First-principles data

Formula; Space group; System; Theory; Result
tetragonal BaSr3S4; #123; -; HSE06; calculated energy gap 3.3 eV
Ti6AlGaC2; Fm-3m; -; BEEF-vdW; calculated energy gap 0.0 eV
SrMg4Sc; F-43m; -; r2SCAN; "unit cell dimension a 8.649 angstrom; crystal density 2.359 g/cm3; mean nearest-neighbour distance 3.215 angstrom; minimum first-shell coordination distance d_min of Sc 3.583 angstrom; longest Sc–neighbour distance in the first coordination sphere 3.745 angstrom"
trigonal CdZn3S3Te; #156; uniaxial strain ε = -0.75% along [1-100]; HSE06; calculated energy gap 1.1 eV